Within r²SCAN+rVV10, orthorhombic PdGe2 [Pnnm] (wavelength: 380, thickness: 10) is found to have a b* color value (+ yellow, − blue) of -4, a chroma C* of 4, an α_sol (flat surface) of 42 %, a visible light transmittance of a film 10 nm thick of 18 %, a width of the energy window where the principal components of Re ε differ in sign of 0.00 eV and a difference in %R between polarizations (λ = 380 nm) of 9 points. a (20-1)-oriented monoclinic HgCu2O4 surface [C2/m] was studied in r2SCAN meta-GGA, where its γ_surf equals 0.25 J/m^2. The (10-1) surface of MnFe4Ga [P-1] was studied in r2SCAN meta-GGA, where its γ_surf equals 1.92 J/m^2. hexagonal GaMg2 [P-62c] was studied in r2SCAN meta-GGA, where its ρ_ph(300 K) along the most conductive axis equals 27.18 μΩ·cm. Within r2SCAN meta-GGA, monoclinic magnesium dititanate [C2/c] is found to have a shear modulus of elasticity of 89 GPa and an elastic modulus (E) of 229 GPa. When MgTi2O5 (Cmcm) is measured, the Young's modulus is 250 GPa (298 K). YScSe3 [Cmcm] was studied in derived from AMSET without the carriers' screening of phonons (r²SCAN's bands fitted to HSE06's, with spin-orbit coupling), and from the phonons' Boltzmann equation (r²SCAN+rVV10), where its maximum n-type thermoelectric figure of merit at 600 K (κ_L scaled from 300 K) equals 0.21. Within r²SCANh, monoclinic mercury(II) tungstate [C2/c] is found to have a heat of formation of -1.68 eV per atom. In the lab, HgWO4 (C2/c) shows a formation enthalpy of -937 kJ/mol (298 K). Within linear response in r²SCAN, hexagonal Mo3Zr3P2N [P-62m] is found to have an electron-phonon mass enhancement parameter λ of 0.43.